DFT results

formula & case & method & remark & result \\
\hline
gaseous V(NtBu)I3 & name: (tert-butylimido)triiodovanadium & B2GP-PLYP-D3(BJ)//ωB97X-D3(BJ) & not checked against measurements; the double hybrid and the other functionals disagree; spin-contaminated; probably a little low, as the bonds to iodine come out too short & electron affinity (vertical) 1.36 eV; vertical detachment energy of the anion 1.65 eV \\
gaseous Mn(NH2)(CO)3 & name: amidotricarbonylmanganese & B2GP-PLYP-D3(BJ)//ωB97X-D3(BJ) & not checked against measurements; spin-contaminated & electron affinity (vertical) 0.49 eV \\